orthorhombic Hf$_3$ZrO$_8$ (Amm2), neutral vacant Hf site (site 2 of 2), 24-atom supercell, elemental reference states by r2SCAN (remark: doubtful: it includes the strain energy of another functional's geometry) → formation energy 17.12 eV
trigonal Ca$_3$Ag$_3$As$_2$P (P31m), neutral Ag self-interstitial, 27-atom supercell, elemental reference states by SevenNet-l3i5 (machine-learned potential) → formation energy 2.03 eV
hexagonal SiC (P6$_3$/mmc), neutral interstitial H atom, 48-atom supercell, C-rich conditions by PBE (remark: doubtful: it includes the strain energy of another functional's geometry) → formation energy 1.65 eV
orthorhombic AlSb (Cmc2$_1$), neutral Al-on-Sb antisite defect, (10$\bar{1}$0) biaxial strain ε = -1%, 32-atom cell, Sb-rich limit by PET-OMat-S+D3(BJ) (machine-learned potential) → formation energy 2.46 eV
rhombohedral Sc$_2$Se$_2$Te (R3m), neutral vacant Se site (6-fold site), -1% biaxial (0001) strain, 35-atom supercell, elemental reference states by revPBE (remark: doubtful: it includes the strain energy of another functional's geometry) → formation energy 3.80 eV
HfSe$_2$, neutral vacant Se site in a sheet, 36-atom supercell, Hf-rich conditions by r2SCAN (remark: doubtful: it includes the strain energy of another functional's geometry) → formation energy 1.29 eV
trigonal MgZnO$_2$ (P3m1), neutral vacant O site (site 2 of 6), 36-atom supercell, elemental reference states by PBEsol → formation energy 6.18 eV
cubic NaAg$_2$ (Fd$\bar{3}$m), neutral vacant Ag site, 24-atom supercell, Ag-rich conditions by PBEsol (remark: doubtful: it includes the strain energy of another functional's geometry) → formation energy 1.04 eV
cubic Ba$_2$ZrSnO$_6$ (Fm$\bar{3}$m), neutral vacant O site, 40-atom supercell, elemental reference states by SevenNet-0 (machine-learned potential) → formation energy 4.54 eV
wurtzite GaP (P63mc), neutral Ga vacancy, under -1.5% of biaxial strain in the (0001) plane, 36-atom cell, P-rich by PBE → formation energy 3.19 eV
2H-WS$_2$, neutral vacant W site, 24-atom supercell, S-rich conditions by PET-OMat-S+D3(BJ) (machine-learned potential) → formation energy 3.48 eV
In2SeS (P-3m1), neutral S-on-In antisite (next to 1 In and 3 S), 32-atom cell, from the pure elements by MACE-MPA-0+D3(BJ) (machine-learned potential) → formation energy 2.23 eV
CrB-type ZrSi, neutral interstitial O atom, 24-atom supercell, Zr-rich conditions by LDA (remark: doubtful: it includes the strain energy of another functional's geometry) → formation energy -3.14 eV
zinc-blende GaBi, neutral interstitial O atom, 32-atom supercell, Ga-rich conditions by r2SCAN (remark: doubtful: it includes the strain energy of another functional's geometry) → formation energy -0.98 eV
GeSi2N4 (Pm), neutral Si vacancy (site 1 of 4), 28-atom cell, from the pure elements by PET-OMat-S (machine-learned potential) → formation energy 11.09 eV
cubic CuGaAl$_4$O$_8$ (F$\bar{4}$3m), neutral interstitial Li atom, 28-atom supercell, elemental reference states by LDA → formation energy 1.08 eV
orthorhombic CdZnSSe (Pmm2), neutral Cd self-interstitial, 32-atom supercell, elemental reference states by PBE+D3 (remark: doubtful: it includes the strain energy of another functional's geometry) → formation energy 2.53 eV
CuAu-ordered GaAlN2 (P-4m2), neutral Ga vacancy, 32-atom cell, from the pure elements by PBE → formation energy 6.99 eV
spinel ZnAl$_2$S$_4$, neutral interstitial O atom, 28-atom supercell, elemental reference states by PBEsol → formation energy -0.70 eV
hexagonal TaNbN$_2$ (P$\bar{6}$m2), neutral vacant Nb site, 36-atom supercell, elemental reference states by MACE-MPA-0 (machine-learned potential) → formation energy 2.18 eV
cubic LuNi$_4$Sn (F$\bar{4}$3m), neutral vacant Lu site, 24-atom supercell, elemental reference states by PET-OMat-S (machine-learned potential) → formation energy 2.49 eV
monoclinic Ga$_5$AlN$_6$ (Cm), neutral vacant N site (site 1 of 6), 36-atom supercell, elemental reference states by LDA (remark: doubtful: it includes the strain energy of another functional's geometry) → formation energy 5.42 eV
Ga3Al2As5 (R3m), neutral As vacancy (site 3 of 5), 40-atom cell, from the pure elements by SevenNet-l3i5 (machine-learned potential) → formation energy 2.87 eV
intermetallic Ni₆AlBi (No. 123), neutral Bi vacancy defect (VBi), relative to the pure elements, supercell of 32 atoms by PBEsol → formation energy 2.30 eV
Al6P5N (P31m), neutral N interstitial, 36-atom cell, from the pure elements by vdW-DF (remark: doubtful: it includes the strain energy of another functional's geometry) → formation energy 1.40 eV
tetragonal BaSrNb$_2$O$_6$ (P4/mmm), neutral vacant Nb site, 30-atom supercell, elemental reference states by r2SCAN (remark: doubtful: it includes the strain energy of another functional's geometry) → formation energy 2.54 eV
Zr2CS MAX phase (P63/mmc), neutral C-on-S antisite, 32-atom cell, from the pure elements by r2SCAN → formation energy 3.75 eV
trigonal MgZn$_3$S$_4$ (P3m1), neutral vacant Mg site, 32-atom supercell, elemental reference states by r2SCAN (remark: doubtful: it includes the strain energy of another functional's geometry) → formation energy 6.01 eV
TiVCu3In3 (P4mm), neutral V vacancy, 32-atom cell, from the pure elements by SCAN (remark: doubtful: it includes the strain energy of another functional's geometry) → formation energy -1.43 eV
orthorhombic SiSe$_2$ (Ibam), neutral vacant Se site, 36-atom supercell, Si-rich conditions by PBE+D4 (remark: doubtful: it includes the strain energy of another functional's geometry) → formation energy 1.55 eV
wurtzite GaN (P63mc), neutral N vacancy, 36-atom cell, Ga-rich by PBE+D3(BJ) (remark: doubtful: it includes the strain energy of another functional's geometry) → formation energy 2.75 eV
tetragonal TiNbCN (I$\bar{4}$m2), neutral vacant C site (next to 2 Nb and 4 Ti), 32-atom supercell, elemental reference states by PBE+D2 (remark: doubtful: it includes the strain energy of another functional's geometry) → formation energy 1.41 eV